[B3PW91] orthorhombic KNbO3, Amm2 starting geometry: theoretical electronic band gap = 3.69 eV
[DFT (LDA)] CuBiSbCl (P3m1), pressurized to 1 GPa (remark: doubtful): reciprocal of the direction-averaged inverse hole effective mass = 0.190 m₀
[DFT (LDA)] Li4BaMgSi2 (Pmm2), biaxial ε∥ = -1.2%, (100) plane: strain energy = 1.264 meV atom⁻¹, mean biaxial stress (tension positive) = -0.913 GPa
[DFT (r2SCAN)] Pb2TeS (R-3m), +1.5% biaxial strain in the (0001) plane: strain energy = 2.987 meV atom⁻¹, mean biaxial stress (tension positive) = 1.053 GPa